Calculated properties

Formula & Space group & Case & Theory & Remark & Result \\
\hline
Fe2Pt3 & Fdd2 & (100) surface, 6.9 Å film & HSE06 & doubtful: it includes the strain energy of another functional's geometry & surface energy 1.5 J/m² \\
tetragonal V$_{5}$RhPt$_{4}$ (110) surface & P4/mmm, tetragonal & 3.8 Å thin film & optB88-vdW & - & work function 4.8 eV \\